First-principles data

| crystal | space group | system | method | remark | result |
|---|---|---|---|---|---|
| diamond cubic Si | - | iron interstitial neighboring the hydrogen interstitial, charge 0, spin 3/2, about Cs symmetry, nucleus: H with 1 Si at 1.58 Å, part of the defect, 3.47 Å from the atom with the most spin | HSE06 | - | isotropic ¹H hyperfine coupling a 6.66 MHz; axial ¹H hyperfine coupling b (A∥ = a + 2b) 1.64 MHz; net spin on the atom (in its Voronoi cell) 0.016 electrons; net s spin on the atom (in its PAW sphere) 0.005 electrons |
| α-quartz SiO2 | - | zirconium atom occupying a silicon lattice site neighboring the hydrogen interstitial, charge 0, spin 1/2, about C1 symmetry, nucleus: H with 1 O at 0.98 Å, part of the defect, 2.86 Å from the atom with the most spin | HSE06 | this charge is never the stable one | isotropic ¹H hyperfine coupling a 58.9 MHz; axial ¹H hyperfine coupling b (A∥ = a + 2b) 2.19 MHz; net spin on the atom (in its Voronoi cell) 0.023 electrons; net s spin on the atom (in its PAW sphere) 0.014 electrons |
| 4H-SiC | - | silicon vacancy neighboring the hydrogen interstitial, 4H polytype, charge -1, spin 1, on the hexagonal site of Si, about C3v symmetry, nucleus: H with 1 C at 1.10 Å, part of the defect, 2.49 Å from the atom with the most spin | HSE06 | - | isotropic ¹H hyperfine coupling a 0.36 MHz; axial ¹H hyperfine coupling b (A∥ = a + 2b) 0.52 MHz; net spin on the atom (in its Voronoi cell) 0.036 electrons |
| monoclinic HfO2 | P21/c, no. 14 | lanthanum atom occupying a hafnium lattice site neighboring the hydrogen interstitial, charge +1, spin 1/2, about C1 symmetry, nucleus: H with 1 O at 0.98 Å, 1 Hf at 2.33 Å and 1 La at 2.85 Å, part of the defect, 3.95 Å from the atom with the most spin | HSE06 | - | isotropic ¹H hyperfine coupling a -0.02 MHz; axial ¹H hyperfine coupling b (A∥ = a + 2b) 0.87 MHz; net spin on the atom (in its Voronoi cell) 0.000 electrons |
| alpha-Al2O3 | - | hydrogen interstitial neighboring a native oxygen interstitial, charge 0, spin 1/2, about C1 symmetry, nucleus: H with 1 O at 1.00 Å, part of the defect, 2.29 Å from the atom with the most spin | HSE06 | this charge is never the stable one | isotropic ¹H hyperfine coupling a -20.7 MHz; axial ¹H hyperfine coupling b (A∥ = a + 2b) 18.6 MHz; net spin on the atom (in its Voronoi cell) 0.010 electrons; net s spin on the atom (in its PAW sphere) -0.005 electrons; net p spin on the atom (in its PAW sphere) 0.003 electrons |
| wurtzite AlN | P63mc, no. 186 | hydrogen interstitial neighboring the hydrogen interstitial, charge -1, spin 1/2, about C3v symmetry, nucleus: H with 3 Al at 2.00 to 2.01 Å, 3 N at 2.14 Å and 1 H at 2.22 Å, part of the defect and with the most spin | DD-PBE0 on HSE06 geometries | this charge is never the stable one | isotropic ¹H hyperfine coupling a 1088 MHz; axial ¹H hyperfine coupling b (A∥ = a + 2b) 1.49 MHz; net spin on the atom (in its Voronoi cell) 0.511 electrons |
| HfZrO4 | Pc | F on O's site next to interstitial H, polar orthorhombic phase, Hf and Zr in alternate (001) planes, charge +1, spin 1/2, on the O site with 1 Hf and 2 Zr at a mean 2.11 Å, about C1 symmetry, nucleus: H with 1 O at 0.97 Å, 1 Zr at 2.44 Å and 1 Hf at 2.47 Å, part of the defect, 4.82 Å from the atom with the most spin | PBEsol on HSE06 geometries | this charge is never the stable one | isotropic ¹H hyperfine coupling a 0.15 MHz; axial ¹H hyperfine coupling b (A∥ = a + 2b) 0.46 MHz; net spin on the atom (in its Voronoi cell) 0.001 electrons |
| m-ZrO2 | - | nitrogen atom occupying an oxygen lattice site neighboring the hydrogen interstitial, charge -1, spin 1/2, on the O site with 3 Zr at a mean 2.09 Å, about C1 symmetry, nucleus: H with 1 N at 1.03 Å and 2 Zr at 2.41 to 2.49 Å, part of the defect, 2.41 Å from the atom with the most spin | HSE06 | this charge is never the stable one | isotropic ¹H hyperfine coupling a 6.15 MHz; axial ¹H hyperfine coupling b (A∥ = a + 2b) 2.13 MHz; net spin on the atom (in its Voronoi cell) 0.012 electrons; net s spin on the atom (in its PAW sphere) 0.001 electrons |